Computed values

La₂O (#123); r²SCAN; EFG V_zz (O) -1.14 ×10²¹ V/m²; asymmetry parameter of the electric field gradient at O 0.00; absolute value of the nuclear quadrupole coupling constant of oxygen 0.704 MHz; highest NQR transition frequency for O 0.211 MHz
EuTh₄As₅ (#12); r2SCAN+rVV10; EFG V_zz (Eu) -0.48 ×10²¹ V/m²; asymmetry parameter of the electric field gradient at Eu 0.07; absolute value of the nuclear quadrupole coupling constant of europium 10.4 MHz; highest NQR transition frequency for Eu 3.12 MHz
Zr₂Al₅Si (#55); r²SCAN; EFG V_zz (Zr) 0.49 ×10²¹ V/m²; asymmetry parameter of the electric field gradient at Zr 0.46; absolute value of the nuclear quadrupole coupling constant of zirconium 2.10 MHz; highest NQR transition frequency for Zr 0.606 MHz; EFG V_zz (Si) 4.78 ×10²¹ V/m²; asymmetry parameter of the electric field gradient at Si 0.00
La₂AsBr₂ (#164); r2SCAN+rVV10; EFG V_zz (La) 0.65 ×10²¹ V/m²; asymmetry parameter of the electric field gradient at La 0.00; absolute value of the nuclear quadrupole coupling constant of lanthanum 3.23 MHz; highest NQR transition frequency for La 0.693 MHz; EFG V_zz (As) 0.90 ×10²¹ V/m²; asymmetry parameter of the electric field gradient at As 0.00
BaPtSn2Si (I4mm); r²SCAN; EFG V_zz (Ba) 5.42 ×10²¹ V/m²; asymmetry parameter of the electric field gradient at Ba 0.00; absolute value of the nuclear quadrupole coupling constant of barium 30.9 MHz; highest NQR transition frequency for Ba 15.5 MHz; EFG V_zz (Sn) 19.2 ×10²¹ V/m²; asymmetry parameter of the electric field gradient at Sn 0.41
Ta₆Ni₁₆Ge₇ (#225); r²SCAN; EFG V_zz (Ta) 9.89 ×10²¹ V/m²; asymmetry parameter of the electric field gradient at Ta 0.00; absolute value of the nuclear quadrupole coupling constant of tantalum 758 MHz; highest NQR transition frequency for Ta 162 MHz
Zr₃VCo₈ (#160); r²SCAN; EFG V_zz (V) 0.06 ×10²¹ V/m²; asymmetry parameter of the electric field gradient at V 0.00; absolute value of the nuclear quadrupole coupling constant of vanadium 0.074 MHz; highest NQR transition frequency for V 0.016 MHz
Ca(OH)I (C2/m); r2SCAN+rVV10; EFG V_zz (I) -5.36 ×10²¹ V/m²; asymmetry parameter of the electric field gradient at I 0.78; absolute value of the nuclear quadrupole coupling constant of iodine 89.1 MHz; highest NQR transition frequency for I 24.4 MHz
LiCdInO3 (P21/m); r²SCAN; EFG V_zz (In) 3.39 ×10²¹ V/m²; asymmetry parameter of the electric field gradient at In 0.91; absolute value of the nuclear quadrupole coupling constant of indium 63.2 MHz; highest NQR transition frequency for In 9.80 MHz
BaAlBi₂ (#63); r2SCAN+rVV10; EFG V_zz (Ba) 4.93 ×10²¹ V/m²; asymmetry parameter of the electric field gradient at Ba 0.58; absolute value of the nuclear quadrupole coupling constant of barium 28.1 MHz; highest NQR transition frequency for Ba 14.8 MHz; EFG V_zz (Al) -0.99 ×10²¹ V/m²; asymmetry parameter of the electric field gradient at Al 0.01
Ti₄NbIn₃ (#139); r²SCAN; EFG V_zz (Ti) -2.77 ×10²¹ V/m²; asymmetry parameter of the electric field gradient at Ti 0.25; absolute value of the nuclear quadrupole coupling constant of titanium 16.5 MHz; highest NQR transition frequency for Ti 3.52 MHz; EFG V_zz (Nb) 1.83 ×10²¹ V/m²; asymmetry parameter of the electric field gradient at Nb 0.00
YbZn₂ (#74); r²SCAN; EFG V_zz (Zn) 3.22 ×10²¹ V/m²; asymmetry parameter of the electric field gradient at Zn 0.53; absolute value of the nuclear quadrupole coupling constant of zinc 9.50 MHz; highest NQR transition frequency for Zn 2.72 MHz
CsK₂Mg₃H₉ (#166); r²SCAN; EFG V_zz (Cs) 0.79 ×10²¹ V/m²; asymmetry parameter of the electric field gradient at Cs 0.00; absolute value of the nuclear quadrupole coupling constant of cesium 0.065 MHz; highest NQR transition frequency for Cs 0.014 MHz; EFG V_zz (K) 0.57 ×10²¹ V/m²; asymmetry parameter of the electric field gradient at K 0.00
Ni5PdS8 (F-43m); r²SCAN; EFG V_zz (Pd) 0.00 ×10²¹ V/m²
YCuO₃ (#185); r²SCAN; EFG V_zz (Cu) 11.8 ×10²¹ V/m²; asymmetry parameter of the electric field gradient at Cu 0.01; absolute value of the nuclear quadrupole coupling constant of copper 63.0 MHz; highest NQR transition frequency for Cu 31.5 MHz
Y₅Al₂Te (#140); r²SCAN; EFG V_zz (Al) 1.22 ×10²¹ V/m²; asymmetry parameter of the electric field gradient at Al 0.89; absolute value of the nuclear quadrupole coupling constant of aluminum 4.33 MHz; highest NQR transition frequency for Al 1.17 MHz; EFG V_zz (Te) 3.61 ×10²¹ V/m²; asymmetry parameter of the electric field gradient at Te 0.00